First-principles data

1. Ti3Fe2Zn in P4/mmm, No. 123: rMS-RPBEl formation energy -0.3 eV per atom
2. In2Al2PAs3 in P-4m2, +2% biaxial strain in the (110) plane, other dimensions held: DFT-HSE06 calculated VBM–CBM gap 1.3 eV
3. CaCdAl8O14 in C2, No. 5, [010] axis strained uniaxially by +1.5%: DFT-PBEsol lowest zone-centre optic mode frequency (negative when imaginary) 23.26 1/cm, average high-frequency dielectric constant 2.985, long-wavelength index of refraction (isotropic average) 1.728
4. ZrTiSnSe6 in P3m1, No. 156: DFT (LDA) electronic density of states near the Fermi level (within about 0.2 eV) 0.130 states/eV per atom